Calculated properties

[HSE06] RhYPO(100) surface (space group P4/nmm, #129), film thickness 7.8 Å (remark: doubtful): calculated energy gap = 0.41 eV
[optB86b-vdW] CsNaMg2Sb2 (space group P4mm), Sn substituting for Sb (site 2 of 2), 1 in 8 (remark: doubtful): total magnetization of the cell = 0.308 μ_B, highest spin moment of any atom = 0.092 μ_B